clean Si0.25Ge0.75(001)-2×1, band of the antisymmetric Si-H stretch of SiH2 bonded to two Si (one mode per cell) at the reacting site after the step Si2H6(g) → Si2H5* + H* (at the two atoms of one dimer (bare Si and bare Si)), 2.5 nm² cell
functional: rev-vdW-DF2
remark: the product may have lower forms
harmonic wavenumber: 2119 cm-1

W(c-CCHCHCHCH)* → W* + c-CCHCHCHCH* on W(110)
functional: rev-vdW-DF2
remark: this method missed its lab check; no saddle, and the path may rise further
energy of the proposed path's top above the adsorbed reactant: 0.42 eV

CHCHCH adsorbed on Si-terminated MnP-type RhSi(011) (axes b < a < c)
functional: RPBE//rev-vdW-DF2
remark: the same calculation in rev-vdW-DF2 missed its lab check
formation energy (against CH4(g) and H2(g)): 3.97 eV

a-InGaZnO (In:Ga:Zn = 1:3:6), O atom (neighbours Ga at 1.87 Å (which has 4 O), Ga at 1.90 Å (4 O), Zn at 2.05 Å (4 O), Zn at 2.19 Å (4 O); H at 2.22 Å; 2.22 Å from the defect) at interstitial H (charge 0; as H on metal; nearest metals Zn at 1.8 Å, Zn at 1.8 Å, Ga at 2.4 Å, Ga at 2.7 Å and Zn at 3.0 Å)
functional: HSE06 on r²SCAN geometries
remark: a learned potential made the glass; the structure isn't a minimum in HSE06; this form is never the stable one in HSE06
isotropic ¹⁷O hyperfine coupling: -42.0 MHz
principal ¹⁷O hyperfine value (smallest in size): -28.5 MHz
principal ¹⁷O hyperfine value (middle in size): -28.5 MHz
principal ¹⁷O hyperfine value (largest in size): -68.8 MHz

the reaction Ru(C2H5)Cp(CO)* → RuCp(CO)* + C2H5* on Ru(10-11)
functional: harmonic transition-state theory on r²SCAN+rVV10//rev-vdW-DF2
remark: the same calculation in rev-vdW-DF2 missed its lab check on barriers; the barrier may be far too high, as the path may not begin at the reactant's lowest pose; the path may not begin at the reactant's pose
log10 of the backward rate constant in s⁻¹ (300 °C, per site at unit coverages): -0.2

amorphous phase of InGaZnO4 (270 K/ps quench), O atom (of a hydroxyl; neighbours Ga at 2.00 Å (which has 4 O), Zn at 2.04 Å (4 O), Zn at 2.10 Å (4 O); H at 0.983 Å; 0.98 Å from the defect) at interstitial H (charge +1; as a hydroxyl; nearest metals Ga at 2.4 Å, Zn at 2.4 Å, Zn at 2.6 Å, Zn at 2.9 Å and Zn at 3.2 Å), 1 eV broadening, energy scale calibrated to ZnO's measured peak
functional: r²SCAN with half a core hole
remark: not checked against measurements; a learned potential made the glass
peak cross-section of the O K-edge absorption (1st of 2 peaks): 1.50 Mb
peak cross-section of the O K-edge absorption (2nd of 2 peaks): 1.46 Mb

monoclinic HfO2 (P21/c), C on O's site next to C on O's site, charge +2, on the O site with 3 Hf at 2.04 to 2.14 Å, atom: Hf with 5 O at 2.03 to 2.12 Å and 2 C at 2.34 to 2.35 Å, 2.3 Å from the defect
functional: HSE06 ΔSCF on r²SCAN geometries
remark: such values missed their lab check, which had only other elements; the frozen core may make Hf's shifts 10 to 20% too large
core-level Hf 4f binding-energy shift (relative to the perfect crystal): 0.56 eV

F⁺ fragment ion production via e⁻ + InFCl2 → InCl2 + F⁺ + 2e⁻ in the gas phase
functional: PBE0-D3(BJ)//ωB97X-D3(BJ)
remark: not checked against measurements
thermochemical threshold energy at 0 K: 21.73 eV

diamond cubic Si (Fd-3m), Mn on Si's site, charge -1, spin 2, about Cs symmetry, nucleus: Si with 4 Si at 2.32 to 2.36 Å, 3.92 Å from the atom with the most spin, mean of 2 alike
functional: PBEsol on HSE06 geometries
remark: may be spin-contaminated; the isotropic part lacks core polarization
isotropic ²⁹Si hyperfine coupling a: -5.76 MHz
axial ²⁹Si hyperfine coupling b (A∥ = a + 2b): -0.56 MHz

a vacancy of O at the 180° domain wall on (110) in polar orthorhombic (Pca21) Hf0.5Zr0.5O2, with the tetragonal pattern reversed and the polar layers in register, cations ordered in planes that alternate along c, charge 0, defect at (0.25, 0.75, 0.25) of the non-polar parent's cell, 3-fold O site, one defect per 74 Å² of wall
functional: HSE06 on r²SCAN+rVV10 geometries
remark: not checked against measurements
binding energy to the wall (positive if they attract): 0.316 eV
size of its energy difference between the two domains: 0.003 eV

wurtzite-type AlN with boron substituted on 16.7% of the cation sites, (0001) film at -1% biaxial strain, one quasi-random Al40B8N48 cell
functional: r²SCAN+rVV10
effective coordination number of Al: 4.0
mean bond length of Al: 1.867 Å
effective coordination number of B: 3.9
mean bond length of B: 1.639 Å
effective coordination number of N: 3.7
mean bond length of N: 1.804 Å

monoclinic ZrO2 (P21/c), F on O's site next to a vacancy of O, charge 0, spin 1/2, on the O site with 4 Zr at a mean 2.21 Å and the O site with 3 Zr at a mean 2.09 Å, about C1 symmetry, nucleus: Zr with 7 O at 2.04 to 2.29 Å, 5.81 Å from the atom with the most spin
functional: PBEsol on HSE06 geometries
net spin on the atom (in its Voronoi cell): 0.013 electrons

H-passivated GaP(001) with a 2×2 reconstruction, reaction GaCH3(g) + H* → GaH(CH3)* (insertion in a surface bond) at a surface P atom, one H on each dimer, 1.18 nm² cell
functional: HSE06-D3(BJ)//r²SCAN+rVV10
remark: not checked against measurements
activation barrier (from the adsorbed state): 0.65 eV
transition-state energy (relative to the separated reactants): -0.28 eV
reverse barrier: 1.52 eV

the gas-phase dissociation AlMe2(SH) → AlMe(SH) + CH3
functional: ωB97M-V//ωB97X-D3(BJ)
remark: not checked against measurements
bond dissociation energy at 0 K: 3.61 eV

pseudomorphic Ge on Si(001), mean line of the regular Si atoms inside the Si in a stack
functional: PBEsol on HSE06 geometries
remark: one small model of the interface; the frozen core made Si's shifts 12% too large in test molecules
standard deviation over atoms of the initial-state Si 2p shift: 0.00 eV

Mo(321) with adsorbed cyclo-C(CHCH3)CHCHCHCHCH
functional: rev-vdW-DF2
shortest bond from adsorbate C to surface Mo: 2.18 Å
longest C-C bond length within the adsorbate: 1.52 Å

O-site vacancy in 1:2 Ga:Zn amorphous oxide (cation atomic ratio), 156-atom sample no. 5, Fermi level at the conduction band minimum, against ½O2
functional: DFT-r2SCAN
remark: a learned potential made the glass; not checked against measurements
lowest formation energy plus long-range migration barrier (charge +2): 4.42 eV

solid Nb(C9H20N3)(NMe2)4 (C9H20N3 has SMILES CCN=C([N-]C(C)(C)C)N(C)C), molecular crystal, space group P21/c, 4 formula units per primitive cell, hypothetical packing copied from the Ta analogue
functional: rev-vdW-DF2
remark: this method missed its lab check on differences between like compounds
change in zero-point energy on sublimation: -1.0 kJ/mol

fluorinated (010)-oriented beta-phase Ga2O3, fluorine areal density 11.6×10¹⁴ cm⁻², ligand transfer F* + Ga(CH3)3 → CH3* + GaF(CH3)2, which hands CH3 to a top Ga atom (originally bonded to 3 F and 2 O), 1.37 nm² cell
functional: HSE06-D3(BJ)//r²SCAN+rVV10
remark: not checked against measurements; the surface is metastable, as it has a lower form
reaction energy (from the separated reactants to the adsorbed products, before desorption): -2.57 eV
reaction energy (from the separated reactants to the separated products, in the surface's lowest form found): -0.59 eV

amorphous SiO2 with 4.1 OH per nm², reaction O-H* + Ru(EtCp)2 → O-Ru(EtCp)* + EtCpH (Ru(EtCp)2 = bis(ethylcyclopentadienyl)ruthenium) at a full inhibitor layer of CF3COOH (bound by CF3COOH + OH* → C2O2F3* + H2O; 3.4 per nm²), less one molecule per cell,, 1.45 nm² cell, gas at 10 Pa
functional: transition-state theory on HSE06-D3(BJ)//r²SCAN+rVV10
remark: not checked against measurements; an unconfirmed saddle; one patch of a glass that a learned potential made; the separated products may be too high; the slab has a lower form; with estimated vibrations
log10 of the net rate per site in s⁻¹, ignoring competing reactions (150 °C): -29.3
log10 of the net rate per site in s⁻¹, ignoring competing reactions (250 °C): -24.4
log10 of the net rate per site in s⁻¹, ignoring competing reactions (350 °C): -21.0

two-atom system of uncharged I and Hf in free space, lowest electronic state found, relative to the separate atoms
functional: scalar-relativistic r²SCAN
remark: not checked against measurements; lacks spin-orbit coupling, which matters here
interaction energy (1.1 Å apart): 195.8 eV
interaction energy (1.2 Å apart): 130.4 eV
interaction energy (1.3 Å apart): 87.99 eV
interaction energy (1.4 Å apart): 59.62 eV
interaction energy (1.5 Å apart): 40.10 eV
interaction energy (1.6 Å apart): 26.63 eV

gas-phase ligand exchange MoH2Cp2 + SiH3N(CH3)2 → MoH(N(CH3)2)Cp2 + SiH4
functional: transition-state theory with Eckart tunneling on r²SCAN-D4//ωB97X-D3(BJ)
remark: not checked against measurements; part of the path wasn't followed, so the barrier may be higher
log10 of the rate constant in cm³ molecule⁻¹ s⁻¹ (100 °C, high-pressure limit): -46.7
log10 of the rate constant in cm³ molecule⁻¹ s⁻¹ (200 °C, high-pressure limit): -40.3
log10 of the rate constant in cm³ molecule⁻¹ s⁻¹ (300 °C, high-pressure limit): -36.1
log10 of the rate constant in cm³ molecule⁻¹ s⁻¹ (400 °C, high-pressure limit): -33.1

an isolated pair of neutral O and La atoms, lowest electronic state found, classical scattering by the repulsive part of the potential, by centre-of-mass energy
functional: scalar-relativistic PBE0
remark: not checked against measurements; the basis may hold a barely bound electron too tightly
momentum-transfer cross section (at 3000 eV): 0.430 Å²

ABC-type thermal ALD of TiAl (A = TiCl4, B = Al(CH3)3, C = H2) on the Al-terminated γ-TiAl(110) surface, doses: 10 Pa for 2 s then 100 Pa for 10 s then 100 Pa for 10 s, with 5 s purges
functional: a mean-field microkinetic model on r²SCAN+rVV10//rev-vdW-DF2 (worse than guessing on published processes)
remark: this model missed its lab check; saturation is unsure, as dense layers rebuild the surface; the slab's lower magnetic state isn't used; no growth of TiAl, with solid TiC favoured; that may be false, as this functional puts deposition too far uphill; not yet steady; the outcome rests on a by-product's vapour pressure, which is very unsure
net Al growth per cycle (200 °C): 0.031 atoms/nm²
net Ti growth per cycle (200 °C): 0.00 atoms/nm²

gas-phase DEA reaction Hf(O)H + e⁻ → HfO + H⁻
functional: CCSD(T)//ωB97X-D3(BJ)
remark: not checked against measurements
thermochemical threshold energy at 0 K: 1.36 eV

the gas-phase protolysis WH2Cp2 + HCOOH → WH2(HCOO)Cp + CpH
functional: ωB97X-D3(BJ)
W-O distance (new bond in the first product): 2.08 Å
W-O Mayer bond order (new bond in the first product): 0.99
Hirshfeld charge on the W in the first product: 0.33 e
H-C distance (new bond in the second product): 1.11 Å
H-C Mayer bond order (new bond in the second product): 0.92

gaseous IF7, name: iodine heptafluoride
functional: ωB97M-V//ωB97X-D3(BJ)
F 2p share of the orbital emptied by vertical ionization: 100 %
root-mean-square radius of the orbital emptied by vertical ionization: 2.0 Å

CCN(a) → C2(a) + N(a) on the Si-terminated (111) face of CoSi2
functional: harmonic transition-state theory on r²SCAN+rVV10//rev-vdW-DF2
remark: the same calculation in rev-vdW-DF2 missed its lab check on barriers; the surface itself rearranges
log10 of the forward rate constant in s⁻¹ (200 °C): 1.0
log10 of the forward rate constant in s⁻¹ (300 °C): 3.0
log10 of the forward rate constant in s⁻¹ (400 °C): 4.4
log10 of the backward rate constant in s⁻¹ (300 °C, per site at unit coverages): 8.3

oxygen vacancy defect in an amorphous Al2O3 capacitor with top and bottom Pt(111) electrodes, 7.5 Å from the electrode's outer plane at interface 1, in the amorphous Al2O3, at a site bonded to 3 Al, 9.9×10¹³ per cm²
functional: LAK
remark: one site in one model; includes another atom's leaving its site; the charge is unsure; run without spin
charge state at the electrode's Fermi level: 2 e

initially clean Al(111) after adsorption of 14.5 O atoms per nm², reaction 1/2 O2(g) → O(surface), 0.83 nm² cell
functional: rev-vdW-DF2//r²SCAN+rVV10
remark: r2SCAN+rVV10 missed its lab check
mean reaction energy (from zero up to this coverage): -4.85 eV
mean reaction energy (from 10.9 per nm² up to this coverage): -5.12 eV

gas-phase reaction SiH3(NSi2H6) → SiH(NSi2H6) + H2, NSi2H6: disilylamido
functional: PBE0-D3(BJ)
remark: the same calculation in ωB97M-V missed its lab check
activation enthalpy at 298 K (one step): 243.1 kJ/mol
activation entropy at 298 K and 1 bar (one step): 10 J/(mol K)

gallium antimonide (GaSb) (No. 216), substitutional In on the Ga sublattice at an anti-phase boundary on (110), charge 0
functional: r²SCAN (VASP)
relaxation volume (far from the fault): 11.5 Å³